First-principles data

CsLiCrO4 (F-43m) by HSEsol -> computed smallest direct gap 4.219 eV
YInAl2As4 (P4/mmm) by r2SCAN -> density of states within about 0.2 eV of the Fermi level 0.305 states/eV per atom
YSc2In2N5 (Imm2), -0.8% biaxial strain in the (001) plane by PET-MAD-S 1.6 (machine-learned potential) -> energy relative to the unstrained cell 1.933 meV/atom, mean in-plane stress, positive in tension -3.173 GPa
Zr4Nb2CN5 (Pm) by PBEsol -> shortest distance from Nb to its first shell of neighbours 2.210 Å, longest distance from Nb to its first shell of neighbours 2.301 Å